DFT results

Q: What does RPBE//r2SCAN+rVV10 give for the reaction H2 → H* + H* (dissociative adsorption) on clean (10-10) surface of GaN (surface supercell of 0.99 nm²) (remark: r2SCAN+rVV10 missed its lab check on barriers)?
A: The ΔE‡ (from the adsorbed state) is 0.16 eV, the ΔE_TS with reactants at infinite separation as reference is 0.19 eV, the reverse barrier height E_b,rev is 1.33 eV and the energetic span δE, max(E_j − E_i) with state j after state i is 0.19 eV.

Q: What does DFT (r2SCAN) give for a vacancy on the Mo sublattice next to a N interstitial defect in Al-Mo compound Al8Mo3 [C2/m, no. 12] (Mo vacancy, Wyckoff position 4i, unit cell with β = 101°)?
A: The defect relaxation volume (220-site supercell) is 0.9 Å^3, the shortest defect–Al distance is 1.90 angstrom and the separation between the N defect and the vacancy center is 1.74 angstrom.

Q: What does PBEsol on HSE06 geometries give for a F substitutional on O next to a Be substitutional on Ga in β-gallia [C2/m, no. 12] (charge +1, spin 1/2, on the Ga site with 4 O at a mean 1.84 Å and the O site with 3 Ga at a mean 1.91 Å, about C1 symmetry, nucleus: Ga with 4 O at 1.83 to 1.87 Å, 3.25 Å from the atom with the most spin)?
A: The ⁶⁹Ga nuclear quadrupole coupling eQV_zz/h is 20.1 MHz and the site spin magnetisation (Voronoi-cell integration) is -0.001 electrons.

Task: estimate the DFT (r2SCAN) result for an O atom (neighbours In at 2.04 Å (which has 6 O), In at 2.12 Å (6 O), In at 2.13 Å (6 O); 3.47 Å from the defect) at an O vacancy holding one H (charge +1; as H on metal; the missing O was bonded to 4 In; nearest metals In at 2.0 Å, In at 2.5 Å, In at 2.6 Å, In at 3.4 Å and In at 4.2 Å) in amorphous mixed oxide of indium, gallium and zinc in the atomic proportions 10:1:1 (remark: such values missed their lab check; a learned potential made the glass).
Answer: ¹⁷O quadrupole coupling C_Q (eQV_zz/h) 5.88 MHz and asymmetry η_Q of the quadrupole coupling tensor 0.36

Task: estimate the LAK with a full core hole on r2SCAN geometries result for an O atom (of a hydroxyl; neighbours Ga at 1.86 Å (which has 4 O), Zn at 1.93 Å (4 O); H at 1.001 Å; 1.0 Å from the defect) at interstitial H (charge +1; as a hydroxyl; nearest metals Zn at 2.3 Å, Ga at 2.4 Å, Zn at 2.6 Å, Zn at 2.8 Å and Ga at 3.1 Å) in amorphous Ga-Zn oxide (Ga:Zn = 2:1) (1 eV broadening, energy scale calibrated to ZnO's measured peak) (remark: such values missed their lab check; a learned potential made the glass).
Answer: O K-edge absorption onset at a cross section of 0.25 Mb 533.95 eV, O K-edge absorption centroid position in the 528–548 eV window 539.86 eV, O K-edge XAS peak position (1st of 2 peaks) 540.0 eV and energy of the 2nd of 2 peaks in the O K-edge XANES 546.5 eV

Q: What does HISS give for a H interstitial defect next to a Nb substitutional on Hf in monoclinic hafnium dioxide (net magnetization 1 μB (q = -1), 2 μB (q = -2), metastable geometry for q = -1) (remark: the pair isn't bound at some charges; the host also self-traps holes; such values missed their lab check)?
A: The vertical luminescence energy for valence-band hole capture, initial defect charge -2 is 4.19 eV and the vertical optical transition energy for hole ionization at q = -1 is 6.32 eV.

Q: What does r2SCAN+rVV10 give for a gain peak (mostly the C-O stretch of CO bonded to three Cu) in the infrared difference spectrum (after less before, reacting groups only, field normal to the surface, 20 cm-1 line width) of the step Mo(CO)6 → Mo(CO)5* + CO* on Cu(111) with no preadsorbed species (simulation cell of 0.9 nm²) (remark: such values missed their lab check in r2SCAN+rVV10; the product may have lower forms)?
A: The harmonic wavenumber is 1886 1/cm.

Task: estimate the optB86b-vdW on r2SCAN geometries result for W diffusion via vacancies in ruthenium monoaluminide [Pm-3m, no. 221] (starting from W_Ru + V_Ru, lowest-energy pair with W moved to the Al site) (remark: the same calculation in r2SCAN missed its lab check; an upper bound).
Answer: extrinsic diffusion activation energy (fixed vacancy concentration) 1.91 eV

Task: estimate the r2SCAN+rVV10 result for a free-standing HfO2 slab (parent phase: monoclinic P21/c, orientation: (111), cation layers: 6) (bare, La_Hf (1) with H_i (1) per 49 Å² cell, both in the first subsurface cation layer) (remark: not checked against measurements).
Answer: average ECN of La 7.4, mean La–ligand bond length 2.503 angstrom, average Bader effective charge of La 2.20 e, smallest La-to-H distance r_min 3.26 angstrom and mean Δ(bond vector) far from dopants 0.01 angstrom

Q: What does r2SCAN ΔSCF on r2SCAN+rVV10 geometries give for a surface As atom (bonded to 3 Ga, and to Ti of the adsorbate; 0.2 Å below the adsorbate-free surface's top heavy atom) beside the adsorbed product of the step Ti(NMe2)4 → Ti(NMe2)3* + NMe2* on bare GaAs(110) (coverage 0.74 per nm²) (remark: its lab check passed, but had no case like this; its calibration, in a metal, may not carry over; the product may have lower forms)?
A: The E_B(As 3d5/2) (adsorbate-free surface E_vac = 0, calibrated to one experimental line) is 45.71 eV.

Task: estimate the DFT (PBEsol) result for random substitution of tungsten by vanadium in wolfram [Im-3m, no. 229] (concentration of 6.0 per 100 host sites).
Answer: typical nearest-neighbour V–V separation 3.20 angstrom, typical distance d(V–W) to the closest W atom 2.69 angstrom and typical nearest-neighbour W–W separation 2.70 angstrom

Task: estimate the rev-vdW-DF2 result for the reaction NH3* → NH2* + H* on Ru(10-15) precovered with 1.2 chd per nm² (1.69 nm² cell, chd: 1,3-cyclohexadiene) (remark: this method missed its lab check on clean surfaces' barriers; the clean surface's cell may differ in width).
Answer: transition-state destabilization relative to the clean surface, both energies referenced to the gas (positive = less stable) 0.34 eV